Calculated properties

ZnSb(001) [Pbca]/Bi₂GeTe₄(0001) [R3̄m] interface
functional: r2SCAN+rVV10
work of separation: 0.205 J/m2
shortest interatomic distance across the interface: 2.93 angstrom
interface dipole barrier: 0.186 eV

CdZnTe₂(001) [P4̄m2] [zincblende (100)]/LiBr(100) [Fm3̄m] interface
functional: r2SCAN+rVV10
work of separation: 0.212 J/m2
shortest interatomic distance across the interface: 2.98 angstrom
interface dipole barrier: 0.279 eV

Pnma Ca2Sn(100) on C2/c ZnSiO3(110), fit 2
functional: r2SCAN+rVV10
work of separation: 1.53 J/m2
shortest interatomic distance across the interface: 2.12 angstrom
interface dipole barrier: -1.60 eV

C(0001) [P6₃/mmc]/Ba₂PbO₄(001) [I4/mmm] interface
functional: r2SCAN+rVV10
remark: this method failed a lab check: work of separation
work of separation: 0.395 J/m2

Mg(101̄0) [P6₃/mmc]/HfO₂(010) [Pbca] interface
functional: r2SCAN+rVV10
remark: this method failed a lab check: work of separation
work of separation: 1.43 J/m2

P63/mmc La(0001) on P63/mmc Er(0001), fit 2
functional: r2SCAN+rVV10
work of separation: 2.18 J/m2
shortest interatomic distance across the interface: 3.51 angstrom
contact potential difference Φ(film) − Φ(substrate): -0.0268 eV

AgCuS(010) [Cmcm]/BaHfN₂(001) [P4/nmm] interface
functional: r2SCAN+rVV10
work of separation: 0.485 J/m2
shortest interatomic distance across the interface: 3.31 angstrom
interface dipole barrier: 2.62 eV

Re(0001) [P6₃/mmc]/Te₂O₅(001) [P2₁] interface
functional: r2SCAN+rVV10
remark: this method failed a lab check: work of separation
work of separation: 2.47 J/m2

P21/m MoTe2(001) on P-3m1 PtS2(0001)
functional: r2SCAN+rVV10
remark: this method failed a lab check: work of separation
work of separation: 0.344 J/m2

PdAs₂(110) [Pa3̄]/RbLuO₂(0001) [R3̄m] interface
functional: r2SCAN+rVV10
remark: this method failed a lab check: work of separation
work of separation: 0.519 J/m2

Pt(100) [Fm3̄m]/NbAs₂(201̄) [C2/m] interface
functional: r2SCAN+rVV10
work of separation: 3.55 J/m2
shortest interatomic distance across the interface: 2.38 angstrom
contact potential difference Φ(film) − Φ(substrate): 0.751 eV

ZrGe(001) [Pnma]/BeO(101̄0) [P6₃mc] interface
functional: r2SCAN+rVV10
remark: this method failed a lab check: work of separation
work of separation: 0.690 J/m2

BaTiO₃(010) [Amm2]/HfO₂(110) [Fm3̄m] interface
functional: r2SCAN+rVV10
work of separation: 1.99 J/m2
shortest interatomic distance across the interface: 1.93 angstrom
interface dipole barrier: -0.111 eV

La₂O₃(0001) [P3̄m1]/Sc₂Si₂O₇(010) [C2/m] interface
functional: r2SCAN+rVV10
work of separation: 1.49 J/m2
shortest interatomic distance across the interface: 2.07 angstrom
interface dipole barrier: -0.0658 eV

film of Au(111) on TiO₂(101) (anatase type)
functional: r2SCAN+rVV10
remark: this method failed a lab check: a work of adhesion's change between two substrates
work of separation: 0.580 J/m2
work of adhesion Wad (at most 2γ_metal): 0.576 J/m2
Young's contact angle: 122 degrees
measured: Au on TiO2: work of adhesion = 0.54 J/m² ((110) face, solid metal particles, ultrahigh vacuum, GISAXS particle shape)

YP(100) [Fm3̄m]/IrGe(001) [Pnma] interface
functional: r2SCAN+rVV10
work of separation: 1.58 J/m2
shortest interatomic distance across the interface: 2.35 angstrom
contact potential difference Φ(film) − Φ(substrate): -0.692 eV

SiS₂(010) [Ibam]/Sb₂Se₃(100) [Pnma] interface
functional: r2SCAN+rVV10
work of separation: 0.181 J/m2
shortest interatomic distance across the interface: 3.51 angstrom
interface dipole barrier: -0.0837 eV

CaF₂(111) [Fm3̄m]/WSe₂(0001) [P6₃/mmc] interface
functional: r2SCAN+rVV10
work of separation: 0.250 J/m2
shortest interatomic distance across the interface: 3.07 angstrom
interface dipole barrier: 0.183 eV

Cu₂GeTe₃(010) [Imm2]/InTaO₄(110) [P2/c] interface
functional: r2SCAN+rVV10
remark: this method failed a lab check: work of separation
work of separation: 0.457 J/m2

Cc Cu2SiS3(010) on I-42d CuGaS2(110)
functional: r2SCAN+rVV10
work of separation: 1.39 J/m2
shortest interatomic distance across the interface: 2.21 angstrom
interface dipole barrier: 0.417 eV

TiS₂(0001) [P3̄m1]/CaMg₂As₂(0001) [P3̄m1] interface
functional: r2SCAN+rVV10
work of separation: 0.778 J/m2
shortest interatomic distance across the interface: 2.48 angstrom
interface dipole barrier: 1.97 eV

WSe₂(0001) [P6₃/mmc]/NaF(100) [Fm3̄m] interface
functional: r2SCAN+rVV10
work of separation: 0.254 J/m2
shortest interatomic distance across the interface: 3.21 angstrom
interface dipole barrier: 0.162 eV

film of Re(0001) on anti-anatase-structured Mo₂N(101)
functional: r2SCAN+rVV10
work of separation: 4.38 J/m2
work of adhesion Wad (at most 2γ_metal): 4.38 J/m2
Young's contact angle: 68.4 degrees
interface spacing: 1.03 angstrom

P21/m TiS3(101) on Cmcm InPO4(010)
functional: r2SCAN+rVV10
work of separation: 0.642 J/m2
shortest interatomic distance across the interface: 1.95 angstrom
interface dipole barrier: -1.64 eV

VRh₃(111) [Pm3̄m]/Rh(111) [Fm3̄m] interface
functional: r2SCAN+rVV10
work of separation: 5.42 J/m2
shortest interatomic distance across the interface: 2.60 angstrom
contact potential difference Φ(film) − Φ(substrate): -0.103 eV

Nb(100) [Im3̄m]/PbS(100) [Fm3̄m] interface
functional: r2SCAN+rVV10
remark: this method failed a lab check: work of separation
work of separation: 2.56 J/m2

ZnS(110) [F4̄3m]/Bi₂GeTe₄(0001) [R3̄m] interface
functional: r2SCAN+rVV10
work of separation: 0.261 J/m2
shortest interatomic distance across the interface: 3.26 angstrom
interface dipole barrier: 0.294 eV

Im-3m Na(110) on Pm-3m NdZn(110)
functional: r2SCAN+rVV10
work of separation: 0.892 J/m2
shortest interatomic distance across the interface: 3.18 angstrom
contact potential difference Φ(film) − Φ(substrate): -0.561 eV

BeTe(100) [F4̄3m]/BaSnO₃(100) [Pm3̄m] interface, fit 3
functional: r2SCAN+rVV10
work of separation: 2.19 J/m2
shortest interatomic distance across the interface: 1.57 angstrom
interface dipole barrier: 1.53 eV

Ag(111) [Fm3̄m]/Ca₂ZnN₂(110) [I4/mmm] interface, fit 2
functional: r2SCAN+rVV10
remark: this method failed a lab check: work of separation
work of separation: 1.08 J/m2

P-3m1 BaMg2As2(0001) on P21 Te2O5(001), fit 3
functional: r2SCAN+rVV10
work of separation: 0.807 J/m2
shortest interatomic distance across the interface: 1.94 angstrom
interface dipole barrier: -0.837 eV

Ta(110) on MgO(110) (rock salt structure)
functional: r2SCAN+rVV10
remark: this method failed a lab check: a work of adhesion's change between two substrates
work of separation: 2.28 J/m2
work of adhesion Wad (at most 2γ_metal): 2.28 J/m2
Young's contact angle: 102 degrees